Crystal & Symmetry & System & Functional & Debye temperature derived from elastic moduli [K] \\
\hline
ordered ZnSe$_{0.4}$Te$_{0.6}$ & I$\bar{4}$m2 & - & HSE & 243.0 \\
Rh$_{2}$Zr$_{3}$Cd & Fmmm & - & HSE & 266.6 \\
Zr2Co2BiSb & P-4m2 & 1 + 1 superlattice & GGA-PBEsol & 359.7 \\
LaPdGa$_{2}$Si & Imm2 & - & HSE & 330.1 \\